First-principles data

* a single Bi adatom at a B step (with a triangular microfacet) of Ir(111): DFT (PBEsol) total-energy difference, adatom at the base of the step minus adatom on the terrace -0.678 eV
* amorphous gallium zinc oxide with an atomic Ga:Zn ratio of 5:1, O atom (bonded to 3 Ga and 1 Zn at 1.86 to 2.43 Å), quenched structure 5, no defects: r2SCAN meta-GGA (remark: such values missed their lab check; a learned potential made the glass) oxygen-17 quadrupolar coupling C_Q 2.11 MHz, quadrupole asymmetry parameter η 0.86
* amorphous indium zinc oxide with an atomic In:Zn ratio of 1:3, O atom (neighbours Zn at 1.97 Å (which has 4 O), Zn at 2.00 Å (4 O), Zn at 2.03 Å (4 O), Zn at 2.15 Å (4 O); 2.53 Å from the defect) at an O vacancy (charge +2; the missing O was bonded to 4 Zn; nearest metals Zn at 2.2 Å, Zn at 2.4 Å, Zn at 2.5 Å, Zn at 2.8 Å and Zn at 3.5 Å): r2SCAN ΔSCF (remark: not checked against measurements; a learned potential made the glass; without the cell's charged background, about 0.2 eV higher per unit of positive charge) O 1s core-level shift (CLS) from the mean O binding energy in the pristine film 0.58 eV
* MgO (magnesium oxide) in Fm-3m, no. 225, sodium–sodium complex (Na_Mg–Na_Mg), charge 0, spin 1, about D2h symmetry, nucleus: Na with 6 O at 2.20 to 2.30 Å, part of the defect, 2.3 Å from the atom with the most spin, mean of 2 alike: HSE06 hybrid DFT (remark: HSE06, which gave the structure, may spread the hole too far; the isotropic part lacks core polarization) smallest-magnitude principal value of the ²³Na hyperfine tensor -4.04 MHz, intermediate-magnitude principal value of the ²³Na hyperfine tensor -5.36 MHz, A(²³Na) principal component of largest magnitude -9.17 MHz
* monoclinic hafnium oxide in P2_1/c, no. 14, niobium–nitrogen complex (Nb_Hf–N_i), charge +1, spin 1/2, about C1 symmetry, nucleus: Nb with 7 O at 1.98 to 2.29 Å and 1 N at 2.09 Å, part of the defect, 2.09 Å from the atom with the most spin: DD-PBE0 on HSE06 geometries (remark: this charge is never the stable one) site spin magnetisation (Voronoi-cell integration) -0.024 electrons
* layered hexagonal (held flat) AlN with Mg on 8.33% of the cation sites and Ti on 8.33% of the cation sites, clamped to the wurtzite phase's (0001) plane at -2% biaxial strain, one quasi-random Al40Mg4Ti4N48 cell: HSE06 on r2SCAN+rVV10 geometries (remark: this method missed its lab check) calculated E_gap (counting any defect levels) 2.29 eV
* the reaction cyclo[CH(SiI2)CHCHCHCH]* → (Cp)* + SiI2* on Si-terminated HfSi(210) (axes b < c < a): harmonic transition-state theory on r2SCAN+rVV10//rev-vdW-DF2 (remark: the same calculation in rev-vdW-DF2 missed its lab check on barriers) log10(kf/s⁻¹) at 200 °C 7.3, log10(kf/s⁻¹) at 300 °C 8.3, log10(kf/s⁻¹) at 400 °C 9.0, log10 of the reverse rate constant in s⁻¹ at 300 °C, per site at unit coverages 5.1
* third transition state of the Si-Ge cleavage reaction in the aqueous etching of SiGe by HF (modeled with the SiH2(GeH3)-GeH3 cluster), 4 further explicit waters, etchant at 1 mol/L, associative path; at this point: H transfer: B3LYP-D4/C-PCM Si–Ge(leaving group) distance 3.566 Å, magnitude of the imaginary wavenumber 852 1/cm
* amorphous indium zinc oxide with an atomic In:Zn ratio of 1:2, O atom (neighbours Zn at 1.92 Å (which has 3 O), Zn at 1.96 Å (4 O), Zn at 2.03 Å (4 O), Zn at 2.06 Å (5 O); 2.75 Å from the defect) at an O vacancy (charge +2; the missing O was bonded to 1 In and 3 Zn; nearest metals In at 2.3 Å, Zn at 2.4 Å, Zn at 2.5 Å, Zn at 2.7 Å and Zn at 3.3 Å), convolved with a 1 eV broadening function, energies calibrated on the observed peak of ZnO: LAK with a full core hole on r2SCAN geometries (remark: not checked against measurements; a learned potential made the glass) O K-edge absorption cross section at the 1st of 2 peaks 1.06 Mb, O K-edge XANES peak height (absolute cross section, 2nd of 2 peaks) 0.56 Mb
* SiCl4 on δ-Ni2Si(100) in the b < a < c setting, Ni-terminated, precovered with PF3 (2.9 nm⁻²), 1.05 nm² surface supercell: RPBE//rev-vdW-DF2 (remark: the same calculation in rev-vdW-DF2 missed its lab check on clean surfaces) ΔE_ads (negative for stable adsorption) 0.52 eV, change in E_ads with respect to the pristine surface (positive = less strongly bound) 0.43 eV
* β-silicon nitride in P6_3/m, no. 176, germanium–silicon complex (Ge_Si–Si_N), global-minimum configuration found for each charge state: r2SCAN meta-GGA (remark: not checked against measurements) relaxation volume at charge -1, Fermi level at the top of the valence band 12.8 Å³, relaxation volume of the defect with charge -1, electron chemical potential at the CBM 10.5 Å³, slope of defect formation energy vs. (001) biaxial tensile strain, charge state -1, Fermi level at VBM -271 meV/%, strain sensitivity of the defect formation energy under [100] uniaxial tensile stress, signed minimum over orientations (q = -1, Fermi level at VBM) -232 meV/%, max ∂E_form/∂ε for [100] uniaxial stress, tension positive, maximum taken over orientations, charge state q = -1, εF = VBM 116 meV/%
* bixbyite indium oxide, molybdenum–nitrogen complex (Mo_In–N_O), charge +1, spin 1/2, on the In site with 6 O at a mean 2.19 Å, about C1 symmetry, nucleus: In with 6 O at 2.12 to 2.27 Å, 3.4 Å from the atom with the most spin: DD-PBE0 on HSE06 geometries e²Qq/h of ¹¹⁵In 104 MHz, site spin magnetisation (Voronoi-cell integration) 0.009 electrons
* In-Ga-Zn oxide (amorphous, 1:3:6 metal atomic ratio), O atom (bonded to 3 Zn; 2.74 Å from the defect) at an O vacancy (charge 0; the missing O was bonded to 4 Zn; nearest metals Zn at 1.6 Å, Zn at 1.8 Å, Zn at 1.8 Å, Zn at 2.9 Å and Zn at 3.1 Å): LAK on r2SCAN geometries (remark: such values missed their lab check; a learned potential made the glass) oxygen-17 quadrupolar coupling C_Q 2.72 MHz
* vitreous HfSiO4, reaction Hf-O + H2S → Hf-SH + H-O of one molecule with one Hf-O bond, single reaction site picked for a low TS: breaking bond 2.09 Å, first shell of attacked Hf 6 O, first shell of leaving O 3 Hf, angles to the bond at leaving atom 97° and 151°: PBE0-D3(BJ) on r2SCAN+rVV10 geometries (remark: the same calculation in r2SCAN+rVV10 missed its lab check on reaction energies; a learned potential made the glass; other bonds change too; the search is unsure in glasses with a metal; the attacked bond doesn't fully break) reaction energy relative to the gas-phase molecule and the pristine glass (negative = exothermic) -0.44 eV
* MoO2F2* dissociation to MoOF2* + O* on Al/Mo(110) with 14.3 Al atoms/nm², 1.12 nm² surface supercell: r2SCAN+rVV10//rev-vdW-DF2 (remark: the same calculation in rev-vdW-DF2 missed its lab check on clean surfaces' barriers; the clean surface was searched harder than the layer) TS energy shift, covered minus clean surface, gas-referenced 0.99 eV
* Ge-Ge bond cleavage in GeH2(GeH3)-GeH3 (a cluster model of germanium) by OH⁻ in aqueous solution, direct mechanism with no adduct intermediate, 4 additional explicit waters, etchant concentration 1 mol/L: LC-ωPBE-D3(BJ)/SMD//B3LYP-D4 (remark: this method missed its lab check; the change with temperature is unreliable; ωB97M-V's barriers for Ge and SiGe are far above those from measured etch rates) decadic logarithm of the Eyring–Polanyi rate per bond in s⁻¹ at 80 °C with etchant at 1 mol dm⁻³ -5.9